{"compound": "GeIn2Te4", "system": "neutral Te vacancy (6-fold site) in a sheet, 28-atom cell, chemical potentials of the pure elements", "method": "GGA-PBEsol", "remark": "doubtful: the cell's symmetry or starting geometry may have kept it from a lower structure", "formation energy [eV]": 1.30}
{"compound": "TiPt8", "space_group": "I4/mmm", "system": "neutral Ti-on-Pt antisite (next to 11 Pt and 1 Ti), 27-atom cell, Pt-rich", "method": "GGA-PBE", "remark": "doubtful", "formation energy [eV]": 1.33}
{"compound": "CHfNZr", "space_group": "No. 156", "system": "neutral N vacancy, 36-atom cell, chemical potentials of the pure elements", "method": "MACE-MPA-0 (machine-learned potential)", "formation energy [eV]": 2.95}
{"compound": "SnSi5C6", "space_group": "P3m1", "system": "neutral Si vacancy (site 5 of 5), 36-atom cell, from the pure elements", "method": "vdW-DF", "remark": "doubtful: it includes the strain energy of another functional's geometry", "formation energy [eV]": 6.92}